| Compound | Symmetry | Functional | Remark | Excess enthalpy over a mechanical mixture of Pm-3m Ni3Fe and Pm-3m Pt3Fe [meV atom⁻¹] |
|---|---|---|---|---|
| FeNiPt2 | P4/mmm, #123 | r2SCAN+rVV10 | doubtful: the cell and its end members may not have kept one structure | -66.03 |